Computed values

| Formula | Space group | Theory | Result |
|---|---|---|---|
| KZn4As2P | P4/mmm | r2SCAN meta-GGA | electron eff. mass (ab plane) 0.17 m₀ |
| RaMg2RuH8 | P42/mmc | r²SCAN shifted to the HSE06 gap | n(0) 2.02; ε_∞ 4.09; 589 nm refractive index 2.08; static electronic birefringence 0.052; optical birefringence at 589 nm 0.065; Abbe number V_d 27 |